compound  case  functional  remark  e²qQ/h for ⁶⁹Ga [MHz]  Voronoi spin population of the atom [electrons]
GaN  interstitial Ru atom, charge +1, spin 1/2, about Cs symmetry, nucleus: Ga with 4 N at 1.94 to 1.95 Å, 4.12 Å from the atom with the most spin, mean of 2 alike  r2SCAN on HSE06 geometries  this charge is never the stable one  10.0  0.002
monoclinic Ga$_{2}$O$_{3}$  complex of In at the Ga position and a native O interstitial, charge -1, spin 1/2, on the Ga site with 6 O at a mean 2.00 Å, about C1 symmetry, nucleus: Ga with 5 O at 1.85 to 2.10 Å, 2.1 Å from the atom with the most spin, mean of 2 alike  r2SCAN on HSE06 geometries  this charge is never the stable one  -22.7  -0.009